According to ωB97M-V//r²SCAN+rVV10, ZnEt2 adsorbed on GaAs(100)-(2×2), ending in As-S pairs (coverage 0.78 per nm², reacted: split into ZnC2H5 (on As and S) and C2H5 (on As), 1 Zn-C bond opened) (remark: not checked against measurements; other products may be lower) has a reactive chemisorption energy, gas-phase reference (negative = exothermic) of -2.45 eV.